a free-standing (001) slab of monoclinic (P21/c) Hf0.5Zr0.5O2 with 6 cation layers (Hf and Zr in alternate planes, 2×1 cell, bare, doped with 1 Si for Hf per 53 Å² cell, dopants in the middle layers) was studied in r2SCAN+rVV10 (remark: not checked against measurements), where its mean effective coordination number of Si equals 4.0, its mean bond length of Si equals 1.666 Å, its mean Bader charge of Si equals 3.20 e and its mean change in the bond vectors far from the dopants equals 0.15 Å. a free-standing (100) film of 6 cation layers cut from β (C2/m) Ga2O3 (indexed on a 12.2 × 3.0 × 5.8 Å cell, 2×1 cell, bare, doped with 1 Si for Ga and 1 N for O per 35 Å² cell, dopants in the middle layers) was studied in r2SCAN+rVV10 (remark: not checked against measurements), where its mean effective coordination number of Si equals 4.0, its mean bond length of Si equals 1.691 Å, its mean Bader charge of Si equals 3.17 e, its mean number of cations bound to N equals 4, its mean bond length of N equals 1.950 Å and its mean Bader charge of N equals -1.89 e.